First-principles data

| crystal | space group | case | method | result |
|---|---|---|---|---|
| monoclinic CaCo₃As₈O₁₆ | P2/m | - | r2SCAN meta-GGA | mass density 4.30 g/cm^3; energy relative to competing phases 44 meV/atom; atomization energy per atom 4.42 eV atom⁻¹ |
| monoclinic LiTiTa₃N₅ | C2/m | - | r2SCAN meta-GGA | formation energy -1.5 eV atom⁻¹ |
| KSr2Cr4P4 | C2/m | - | r2SCAN+rVV10 | shear modulus μ 18 GPa; Young's modulus E 45 GPa |
| LuMo(PO4)3 | R-3 | - | HSE06 hybrid DFT | calculated energy band gap 3.0 eV |
| rhombohedral CsHf₈N₁₀ | R3̄m | - | r2SCAN+rVV10 | B_0 126 GPa |
| hexagonal Mn₂InN | P6₃/mmc | compare: mixture | DFT-LDA | LDA equilibrium volume 11.42 Å^3/atom; energy of formation ΔE_f (DFT-LDA) -0.277 eV atom⁻¹; largest magnetic moment on any atom from DFT-LDA 0.00 μ_B |
| hexagonal Lu₂Co₃Ga | P6₃/mmc | (101̄2) surface plane | RPBE | adsorption energy of intact N₂ (RPBE) -0.65 eV |
| cubic Ca₃Al | Pm3̄m | - | r2SCAN meta-GGA | calculated energy band gap 0.0 eV |